Formula; Case; Method; Remark; Result
clean monoclinic HfO2(-111); ordered monolayer of the phosphonic acid C11H25O4P (R-PO(OH)2 → RPO3H* + H*, R = 11-hydroxyundecyl, H* on a surface anion); BEEF-vdW on rev-vdW-DF2 geometries; "this kind of calculation missed its lab check; at one density or more, a proton has passed between the heads, so the equation gives their average form; at one density or more, protons moved, so the layer isn't quite the equation's product"; energetically most favourable coverage on a per-molecule basis, of 2.29 and 4.58 2.29 molecules/nm²
pristine (110) facet of Mo; ordered monolayer of the thiol C8H18S (R-SH → RS* + ½ H2, R = octyl); r2SCAN+rVV10 on rev-vdW-DF2 geometries; this kind of calculation missed its lab check; optimal packing density among 3.58, 4.09 and 4.77 (lowest energy per molecule) 3.58 molecules/nm²
pristine (111) facet of Cu; ordered monolayer of the carboxylic acid C12H22O2 (R-COOH → RCOO* + ½ H2, R = undec-10-enyl); BEEF-vdW on rev-vdW-DF2 geometries; this kind of calculation missed its lab check; optimal packing density among 3.64, 4.55 and 5.21 (lowest energy per molecule) 3.64 molecules/nm²
bare W(110); ordered monolayer of the alkyne C14H26 (R-C≡CH → RCC* + ½ H2, R = dodecyl); BEEF-vdW on rev-vdW-DF2 geometries; this kind of calculation missed its lab check; optimal packing density among 3.54, 4.04 and 4.72 (lowest energy per molecule) 3.54 molecules/nm²